F_O in amorphous In-Ga-Zn-O (In:Ga:Zn = 1:3:2), nearest neighbors of the original O atom: Ga (1.79 Å), Zn (1.94 Å), Zn (2.10 Å), In (2.41 Å), E_F = E_C, vs. ½F2 and ½O2 by r²SCAN (remark: a learned potential made the glass; not checked against measurements; one site in one model) → energy required to form the defect in charge state +1 -0.86 eV
SiH3/Co(0001) adsorption system by rev-vdW-DF2 (remark: this method missed its lab check) → reaction energy of formation from gaseous SiH4 and gaseous H2 -1.67 eV
F_O in amorphous In-Ga-Zn-O (In:Ga:Zn = 1:4:1), at an O site with original Ga–O bond lengths of 1.90, 1.90 and 1.92 Å, E_F at the CBM, referenced to ½F2 and ½O2 by HSE06 (remark: a learned potential made the glass; not checked against measurements; one site in one model; may include the glass's own relaxation) → energy required to form the defect in charge state +1 0.07 eV
SiFI adsorbed on the Si-terminated (10-11) surface of hexagonal MoSi2 by RPBE//rev-vdW-DF2 (remark: the same calculation in rev-vdW-DF2 missed its lab check; the surface itself rearranges) → formation energy ΔE_f with respect to gaseous HF, SiH4, HI and H2 -1.99 eV
SiOC(CH3)(CHC(CH3)(O)) adsorbate on the Si-terminated (111) surface of NiSi2 by optB88-vdW//rev-vdW-DF2 (remark: the same calculation in rev-vdW-DF2 missed its lab check) → formation energy ΔE_f with respect to gaseous CH4, H2O, SiH4 and H2 3.46 eV
interstitial H near the Al2O3/GaN(0001) interface, 5.1 Å into the amorphous Al2O3 from interface 1, the Ga face, (0001), of GaN against Al2O3, bonded to 1 O at charge +1, bonded to 1 Al at charge -1, Fermi level at the VBM of GaN, against H2 molecules by r²SCAN (remark: one site in one model; includes a wider rearrangement of the stack; not checked against measurements) → formation energy of the +1 charge state -2.08 eV
an O vacancy near the interface of amorphous HfO2 on amorphous InGaZnO4, 0.0 Å into the amorphous HfO2 from interface 1, at a site bonded to 2 Hf + 1 In + 1 Zn, Fermi level at the VBM of amorphous InGaZnO4, against O2 molecules by HSE06 (remark: one site in one model; includes a wider rearrangement of the stack; not converged with the cell's size; not checked against measurements) → formation energy of the +1 charge state 0.57 eV
V_O near the interfaces of SiO2 on the two polar faces of 4H-SiC, 5.3 Å into the amorphous SiO2 from interface 2, the C face, (000-1), of 4H-SiC against SiO2, at a site bonded to 2 Si, Fermi level at the VBM of 4H-SiC, against O2 molecules by HSE06 (remark: one site in one model; not checked against measurements) → formation energy of the +2 charge state 4.53 eV, formation energy of the +1 charge state 5.64 eV, formation energy of the 0 charge state 5.47 eV